At the r²SCAN level, MgHgTe₂ in I4̄2d, #122 shows an average volume per atom of 34.6 A^3/atom. According to Meep, on r²SCAN, La₂GdO₃ in P3̄m1, #164 has a WGP extinction ratio at 248 nm of 4.1 dB and a wire grid polarizer transmission (248 nm) of 68 %. At the r²SCAN with the gap of VASP's G0W0 from r²SCAN, with independent particles level, infinite-layer CaCuO₂ (gap: G0W0, wavelength: 248, period: 100, width: 30, height: 150) shows a 248 nm refractive index (RI) of the film of 1.85 and an extinction coefficient k of the film at 248 nm of 0.65. According to r²SCAN, ScAl₃N₄ in Amm2, #38 has a high-frequency dielectric constant of 4.92, a lowest optical phonon frequency at Γ of 182 cm⁻¹ and a maximum phonon frequency ω_max at Γ (with NAC) of 852 cm⁻¹. At the G0W0 from r²SCAN level, SrLaSn6 in R-3m shows a G0W0 quasiparticle lifetime of electrons 2 eV above the Fermi level of 14.0 fs, a hot-electron inelastic mean free path at 2 eV calculated with G0W0 of 1.9 nm, a hot-electron inelastic mean free path at 5 eV calculated with G0W0 of 0.6 nm, a quasihole lifetime at 2 eV from one-shot GW of 7.9 fs and a hole IMFP at 2 eV (G0W0) of 4.1 nm. At the the Bethe-Salpeter equation (on r²SCAN's bands) level, Na₆MgO₄ in P6₃mc, #186 shows a S1 exciton binding energy (BSE) of 0.718 eV, a first bright exciton's oscillator strength in its most strongly absorbed polarisation of 3.3 per nm³, a total oscillator strength f_tot of the first bright exciton of 1.09 per nm³, an energy difference ΔE between the first non-dark singlet state and the lowest singlet state of 10 meV and an energy offset ΔE of the lowest optically bright exciton from the lowest singlet state of 10 meV. According to r²SCAN, Sr₃WN₃ in P6₃/m, #176 has a ρ_calc of 5.57 g/cm3, a cohesive energy of 4.93 eV/atom and an electronic DOS g(EF) of 0.12 per eV per atom. At the r²SCAN level, PtIn₆Ga₂O₈ in Fm3̄m, #225 shows a lattice thermal conductivity along the a axis at 300 K from the Boltzmann transport equation with r2SCAN of 11.53 W m-1 K-1, a lattice thermal conductivity along the b axis at 300 K (BTE, r2SCAN) of 11.53 W m-1 K-1, a κL along c at 300 K (r2SCAN-BTE) of 11.53 W m-1 K-1, a cutoff MFP giving half of the total lattice thermal conductivity at 300 K by the BTE with the r2SCAN meta-GGA of 120.2 nm, an isotopically pure average lattice thermal conductivity at 300 K (r2SCAN, BTE) of 11.56 W m-1 K-1 and a proportion of heat-carrying phonon scattering due to four-phonon interactions in an r2SCAN BTE calculation at 300 K of 6.0 %. According to AMSET without the carriers' screening of phonons (r²SCAN's bands fitted to HSE06's, with spin-orbit coupling), AgMg₂GaSe₄ in Pmn2₁, #31 (temperature: 900, bands: hse06, carriers: holes, doping: 19) has a Seebeck coefficient calculated with AMSET at 900 K and a hole concentration of 10¹⁹ cm⁻³ of 498 μV K⁻¹, a maximum p-type power factor at 900 K from AMSET of 2.7 μW/(cm K²), a p-type PF_max (AMSET, best axis, 900 K) of 3.0 μW/(cm K²), an AMSET p-type PF_best/PF_worst at 900 K and the optimal doping for the best axis of 1.4 and a peak p-type ZT at 900 K with an assumed lattice thermal conductivity of 0.22. At the HSE level, beta-NaVO3 in Pnma (temperature: 300) shows a maximum directional lattice thermal conductivity κ_lat at T = 300 K (BTE with HSE06 force constants) of 3.15 W m-1 K-1, a Tr(κL)/3 of the isotope-pure crystal at 300 K from the phonon Boltzmann equation with HSE06 of 1.72 W m-1 K-1, a four-phonon scattering fraction for heat-carrying phonons at 300 K (BTE, HSE06) of 26.9 %, a cutoff MFP giving half of the total lattice thermal conductivity at 300 K by the BTE with the HSE06 hybrid functional of 2.1 nm, a BTE-calculated a-axis lattice thermal conductivity κL at T = 300 K at the HSE06 level of 1.19 W m-1 K-1 and a BTE-calculated LTC along the b axis at 300 K using HSE06 of 3.15 W m-1 K-1. At the r²SCAN level, Zr₂Cd in I4/mmm, #139 shows an average volume per atom of 22.2 A^3/atom. At the GGA-PBEsol level, MgPtF6 in R-3 (element: F) shows a d⟨σ_iso(¹⁹F)⟩/d(ΔV/V) of 1.22 ppm per % and a maximum ¹⁹F shielding span of 248 ppm. According to r²SCAN, from the Fermi surface, Ti₂VPd in P4/mmm, #123 has a mean plasma energy ħω_p of 2.93 eV. According to G0W0 from r²SCAN, MgV₄Ru₅ in P4/mmm, #123 has a G0W0 quasiparticle lifetime of electrons 2 eV above the Fermi level of 2.4 fs, a hot-electron inelastic mean free path at 2 eV calculated with G0W0 of 0.6 nm, a hot-electron inelastic mean free path at 5 eV calculated with G0W0 of 1.1 nm, a quasihole lifetime at 2 eV from one-shot GW of 11.3 fs and a hole IMFP at 2 eV (G0W0) of 3.52 nm. According to Meep, on r²SCAN, Zr₃MnOs₂ in P3̄m1, #164 has a dense-line contrast of the mask of 91.2 % and a mask's best-focus shift between two pitches of 9.8 nm. According to r²SCAN, Ni₅Al₆ in Immm, #71 has an average volume per atom of 12.5 A^3/atom. At the Boltzmann equation in r²SCAN level, kesterite-type CuZn₂InS₄ (temperature: 300) shows an average κL at 300 K (BTE, r2SCAN) of 12.55 W m-1 K-1, a lowest directional κL at 300 K (r2SCAN) of 12.3 W m-1 K-1, a κL anisotropy (max/min) at 300 K from the r²SCAN phonon BTE of 1.03, an average frequency-normalised phonon linewidth at 300 K (Boltzmann transport, r2SCAN) of 1.78 % and an off-diagonal fraction κOD/κL at 300 K (BTE, r2SCAN) of 1.02 %. At the r²SCAN+rVV10 level, MgGa₂GeN₄ in I4̄2m, #121 shows a computed energy gap of 2.62 eV. At the r²SCAN+rVV10 level, SrBiMn₂O₆ in I4mm, #107 shows an average interband ε2 from 800 to 2500 nm of 2.9, a ⟨σ_abs⟩/V over the 700–1350 nm band for a small sphere in H₂O of 18.3 μm² per μm³ and a ⟨σ_abs⟩/V over the 400–700 nm band for a small sphere in H₂O of 8.0 μm² per μm³. According to r²SCAN, CrP in Pnma, #62 has a ρ_calc of 4.95 g/cm3, a formation energy ΔEcp relative to the most competing phases of -95 meV/atom, a cohesive energy of 4.01 eV/atom and an electronic DOS g(EF) of 0.21 per eV per atom. Measurements on it find a density of 5.49 g/cm³ (theoretical density). At the r²SCAN level, Sc₄GeN₃ (101̄0) in P6₃/mmc, #194 shows an E_vac − EF of 2.81 eV. At the r²SCAN level, defect chalcopyrite CdIn₂Te₄ in I4̄, #82 shows a ρ_calc of 5.56 g/cm3, a formation energy ΔEcp relative to the most competing phases of -18 meV/atom and a cohesive energy of 2.64 eV/atom. As measured, it has a density of 5.9 g/cm³ (defect chalcopyrite). According to r²SCAN, HfCu₆Al₆ in Immm, #71 has an elastic shear modulus of 86 GPa and a Young's modulus (Y) of 214 GPa. According to Meep, on r²SCAN+rVV10 with the gap of HSE06, Tl₂Re₃S₆ in C2/c, #15 has an efficiency η of a metalens zone (λ = 633 nm) of 76.8 %.